DFT results

With LAK on r2SCAN geometries, we obtain for an O atom (bonded to 3 In and 1 Zn; 3.87 Å from the defect) at interstitial H (charge -1; as a hydroxyl; nearest metals In at 2.6 Å, In at 2.6 Å, Zn at 2.7 Å, In at 2.7 Å and Zn at 2.7 Å) in amorphous In-Zn oxide (In:Zn = 1:1) (remark: such values missed their lab check; a learned potential made the glass; the structure isn't a minimum in HSE06; it may ionize in a larger cell; metals trap two of the electrons, and in HSE06 such forms are almost never as stable as charge +1; includes a lasting rearrangement of the glass) a quadrupole coupling C_Q of ¹⁷O of 1.36 MHz.
Calculations on the ligand transfer F* + CCl4 → Cl* + CFCl3, which hands Cl to a top Al atom (originally bonded to 3 O and 3 F) on fluorinated α-Al2O3(0001), with 15.3 F per nm² (1.37 nm² cell) with r2SCAN+rVV10 (remark: this method missed its lab check on barriers; a lower path may exist; a surface atom is also pulled from its site; the product has a lower form) yield an overall barrier (largest rise from any state to a later one, desorption included) of 2.90 eV.
With RPBE//r2SCAN+rVV10, we obtain for the reaction 1/2 F2(g) → F(surface) on clean Cu(111) surface after uptake of 18.2 F atoms/nm² (0.66 nm² supercell) (remark: r2SCAN+rVV10 missed its lab check; a rebuilt layer, which a real surface needn't reach) a mean reaction energy (from zero up to this coverage) of -2.23 eV and a mean reaction energy (from 13.7 per nm² up to this coverage) of -2.08 eV.
With DD-r2SCAN, we obtain for the N-Al pair (N_{O}–Al_{Ga}) in InGaZnO4 (P2/m) (ordered cation distribution, stable (not metastable) configuration for each charge state) (remark: the pair may not be bound; the supercell may bias an open shell's anisotropy; not checked against measurements) a lowest principal value of the elastic dipole (positive if it expands the crystal) (charge 0) of -1.9 eV, a middle principal value of the elastic dipole (positive if it expands the crystal) (charge 0) of -0.8 eV and a highest principal value of the elastic dipole (positive if it expands the crystal) (charge 0) of -0.4 eV.
Calculations on an O atom (bonded to H and C) of intact adsorbed acetic acid on clean Si(100)-p(2×2) with buckled dimers (adsorbed at an areal density of 0.85/nm²) with PBEsol ΔSCF on r2SCAN+rVV10 geometries yield a core-level O 1s binding energy (from the vacuum level of the adsorbate-free surface, calibrated to one measured line) of 537.20 eV.
With HSE06 ΔSCF on r2SCAN+rVV10 geometries, we obtain for a Hf atom (in C10H10ClHf; bonded to 10 C and Cl, and to O of the surface) of the adsorbed product of the step O-H* + HfCp2Cl2 → O-Hf(C5H5)2Cl* + HCl on monoclinic HfO2(-111) hydroxylated to 2.3 bridged and 2.3 terminal OH groups/nm² (adsorbed at an areal density of 0.76/nm²) (remark: its lab check passed, but had no case like this; its calibration, in a metal, may not carry over; the product may have lower forms; less sure for a transition metal in a compound) a core-level Hf 4f7/2 binding energy (from the vacuum level of the adsorbate-free surface, calibrated to one measured line) of 21.33 eV.
Calculations on Cl atom loss from gaseous MnCl(CO)5 to form Mn(CO)5 with B2GP-PLYP-D3(BJ)//ωB97X-D3(BJ) (remark: not checked against measurements) yield a bond dissociation energy at 0 K of 2.48 eV.
Calculations on W in place of one Si atom 2.5 Å below the Si-terminated tetragonal WSi2(112) surface with r2SCAN+rVV10 on rescaled rev-vdW-DF2 geometries (remark: the same calculation in rev-vdW-DF2 missed its lab check on pure metals) yield a substitution energy (W taken from solid W, Si returned to solid Si) of 2.13 eV and a segregation energy (from the like site 4.4 Å deep, negative if this site is favored) of -0.40 eV.
Calculations on the gas-phase dissociative electron attachment e⁻ + HfH(iPr)3 → HfH(iPr)2⁻ + iPr with ωB97M-V//ωB97X-D3(BJ) (remark: not checked against measurements) yield a thermochemical threshold energy at 0 K of 2.87 eV.
Calculations on HCOOH* dissociation to CHOH* + O* on O/Mo(110) with an initial coverage of 6.2 O atoms/nm² (supercell area of 1.12 nm²) with RPBE//rev-vdW-DF2 (remark: the layer rearranges into a higher form than its reference, and a lower one may exist; the barrier may be too high, as the path starts above the reactants' lowest state) yield an activation barrier from the adsorbed reactant of 0.28 eV.
With PBEsol, we obtain for the band of the symmetric N-C stretch of CH3 bonded to N (mixed with the rock of CH3 bonded to N; one mode per cell) at the reacting site before the step O-H* + O-SiMe2(NMe2)* → (O)2SiMe2* + HNMe2 (earlier: SiMe2(NMe2)2 binds at O-H and loses NMe2 as HNMe2) on amorphous SiO2 with 4.1 OH/nm² (1.5 nm² surface cell) (remark: not checked against measurements; one small patch, and a learned potential made the glass) an infrared intensity (per cell, field normal to the surface) of 0.1 km/mol.
Calculations on 1/3[1-100](0001) slip in Ru (P63/mmc) (biaxially compressed by 2% in the plane) with r2SCAN yield a slip vector length of 1.530 Å.
With RPBE//rev-vdW-DF2, we obtain for the H-elimination step cyclo[CH2CH2CH2CH2CH2]* → cyclo[CH2CH2CH2CH2CH]* + H* on an Ir(111) slab an energy of the transition state relative to the gas-phase reactant of 1.16 eV.
Calculations on an isolated ZnO(0001) slab of 2 cation planes built from the P6_3mc wurtzite phase (bare, faces named by its polarization as cut) with r2SCAN+rVV10 (remark: not checked against measurements; the film left that phase as it relaxed, and what it became depends on the search) yield a mean bond length of O bound to 3 cations (at the polarization's negative face) of 1.87 Å and a mean Bader charge of O bound to 3 cations (at the polarization's negative face) of -1.27 e.
With ωB97M-V//ωB97X-D3(BJ), we obtain for gaseous GeMe2(OtBu) (name: (tert-butoxo)dimethylgermanium) (remark: not checked against measurements) an adiabatic ionization energy of 6.09 eV.
With optB88-vdW//rev-vdW-DF2, we obtain for the reaction ring-C6* → chain-C6* on Co/Si-terminated CoSi(100) (chain-C6: a chain of bare carbon atoms, ring-C6: a ring of bare carbon atoms) (remark: not checked against measurements; the surface itself rearranges) a reaction energy (each species adsorbed separately) of -1.19 eV.
With r2SCAN, we obtain for Mo on the B site in c-BN (remark: the spin is unsure) a unpaired electrons (charge +2) of 1, a unpaired electrons (charge +1) of 2, a unpaired electrons (charge 0) of 1, a unpaired electrons (charge -1) of 0.0, a local moment on the Mo atom (charge +2, in its PAW sphere) of 0.83 μB and a local moment on the Mo atom (charge +1, in its PAW sphere) of 1.66 μB.
Calculations on the reactant complex of the gas-phase ligand exchange Ni(CH2CHCH2)Cp + AlH3 → NiHCp + AlH2(CH2CHCH2) (singlet spin state) with ωB97X-D3(BJ) yield an entropy at 298 K and 1 bar relative to the separated reactants of -150.4 J/(mol K), a Ni-Al distance (additional bond between the two reactants) of 2.55 Å, a Ni-Al Mayer bond order (additional bond between the two reactants) of 0.28, a C-Al distance (additional bond between the two reactants) of 2.10 Å, a C-Al Mayer bond order (additional bond between the two reactants) of 0.58 and a total Hirshfeld charge on the first reactant's atoms of 0.13 e.
With r2SCAN+rVV10, we obtain for a Mo atom (in ClMoO2; bonded to 2 O and Cl, and to 2 O of the surface) of the adsorbed product of the step O-H* + MoO2Cl2 → O-MoO2Cl* + HCl on AlN(10-10), with one OH on each top Al and one H on each top N (coverage 1.08 per nm²) (remark: the surface is metastable, as it has a lower form; the product may have lower forms) a shortest bond length Mo-O of 1.69 Å, a longest bond length Mo-O of 1.71 Å, a bond length Mo-Cl of 2.30 Å, a shortest bond length Mo-O (to the surface) of 1.85 Å, a longest bond length Mo-O (to the surface) of 2.47 Å and a height above the adsorbate-free surface's top heavy atom of 1.4 Å.
Calculations on an In atom (bonded to 5 O and 1 H; to 6 O without the defect; 2.13 Å from the defect) at an O vacancy holding two H (charge 0; as two H on metals; the missing O was bonded to 4 In; nearest metals In at 2.1 Å, In at 2.2 Å, In at 2.3 Å, In at 2.3 Å and In at 3.4 Å) in amorphous In-Ga-Zn oxide (In:Ga:Zn = 10:1:1) with r2SCAN (remark: not checked against measurements; a learned potential made the glass; with the core hole its sign may differ) yield an initial-state In 1s binding-energy shift (relative to its element's mean in the defect-free film) of 0.27 eV and an initial-state In 1s binding-energy shift (relative to the same atom without the defect) of 0.33 eV.
With r2SCAN+rVV10, we obtain for an MFM capacitor at V = 0 (film: Pca21 Hf0.5Zr0.5O2 (001), both electrodes: Mo (110)) (6 cation layers thick, ordered alloy, bcc Mo strained to match the film, abrupt interfaces, single domain, polarization referenced to cubic fluorite) (remark: the same calculation in HSE06 missed its lab check; the film is so thin that its interfaces distort its middle) an electron barrier (interface that the polarization points away from) of 1.56 eV, an electron barrier (interface that the polarization points toward) of 1.41 eV, a hole barrier (interface that the polarization points away from) of 3.07 eV and a hole barrier (interface that the polarization points toward) of 3.22 eV.
Calculations on the IrO2(110)-supported Ru_2 cluster (bare support) (lowest-energy structure found, unreacted with the surface) with RPBE (remark: the same calculation in r2SCAN+rVV10 missed its lab check; the thin slab distorts) yield an energy per atom relative to the bulk metal of 1.67 eV and a binding energy per atom against free atoms (positive if bound) of 4.31 eV.
Calculations on a substitutional Cl atom in cubic diamond (C) (charge -2, spin 1/2, about Cs symmetry, nucleus: C with 4 C at 1.53 to 1.54 Å, 3.73 Å from the atom with the most spin, mean of 2 alike) with r2SCAN on HSE06 geometries yield a net spin on the atom (in its Voronoi cell) of 0.011 electrons.
With ωB97M-V//ωB97X-D3(BJ), we obtain for gaseous VO2(OH) (name: hydroxodioxovanadium) (remark: not checked against measurements) a vertical electron affinity of 2.24 eV and an adiabatic electron affinity of 2.61 eV.